1. orthorhombic ReW3S4Se4 in Pmm2, no. 25, point defect V(S)^× (next to 1 Re and 2 W), 24-atom host supercell: rVV10 total spin moment ms of the cell 0.000 Bohr magnetons, largest local magnetic moment (spin contribution) 0.000 Bohr magnetons
2. orthorhombic Ni3V2 in Cmcm, no. 63, (100) slab, slab thickness = 6.3 Å: PBEsol+DMFT calculated band gap 0.0 eV
3. tetragonal Zn9CuRu2 in P4/mmm, no. 123, point defect Ru(Zn)^× (site 3 of 4), 48-atom host supercell: PBEsol mean density of states in a window of roughly ±0.4 eV centred on EF 0.499 states/eV per atom
4. CdSn7O8 in Pmm2, neutral O vacancy (site 2 of 5), 32-atom cell: rVV10 (remark: doubtful: the average over energy may be far from the value at the Fermi level itself, and can even change the other way) mean density of states in a window of roughly ±0.4 eV centred on EF 0.094 states/eV per atom
5. Hf3P in Cmcm, neutral H interstitial, 24-atom cell, Hf-rich: rMS-RPBEl (remark: doubtful: it includes the strain energy of another functional's geometry) formation energy E_f -0.4 eV
6. CoPt2Cu in R3m, (11-20) surface, 8.0 Å film: AM05 electron work function 4.6 eV
7. triclinic Pd4MgAs2 in P1, no. 1, point defect V(As)^× (site 2 of 4), 28-atom supercell, referenced to the pure elements: HSE06 (remark: doubtful: it includes the strain energy of another functional's geometry) formation energy E_f 1.5 eV
8. BaSn2O3 in Cmcm: AM05 hole conductivity effective mass (directional harmonic mean) 0.302 mₑ
9. rhombohedral GeBi2Te4 in R-3m, no. 166, point defect Lu(Bi), site fraction 1/8: CAM-B3LYP (remark: doubtful: the result may have an error that comes from the set-up or the analysis) calculated largest gap near EF 3.124 eV, calculated energy gap between occupied and unoccupied states 3.124 eV [observed: undoped GeBi2Te4 (trigonal, R-3m): band gap = 0.19 eV]
10. monoclinic AlScY2O6 in C2/m, no. 12, point defect P(O) (3-fold site), site fraction 1/36: PBEsol0 (remark: doubtful) calculated largest gap near EF 2.399 eV
11. Mo4InGeC2 in P-6m2, Cl substituting for C, 1 in 8: r²SCAN mean density of states in a window of roughly ±0.4 eV centred on EF 0.526 states/eV per atom
12. hexagonal PbMgSSe in P-6m2, no. 187: r²SCAN atomic volume 24 Å3/atom
13. MgAuIn in F-43m, Sn substituting for In, 1 in 16: PBEsol (remark: doubtful) mean density of states in a window of roughly ±0.4 eV centred on EF 0.428 states/eV per atom
14. tetragonal FeTlK2O4 in I-4, no. 82, point defect Pb(Fe), site fraction 1/4: r²SCAN (remark: not the ground state; doubtful) calculated largest gap near EF 0.254 eV
15. cubic HgBaKSb in F-43m, no. 216, (110) slab, slab thickness = 14.4 Å: PET-OMat-S (machine-learned potential) E_surf 0.3 J/m2
16. tetragonal ordered Hf0.5Ti1.5Cu in P4mm, no. 99, point defect V(Ti)^× (12-fold site), 24-atom supercell, referenced to the pure elements: r²SCAN formation energy E_f 3.0 eV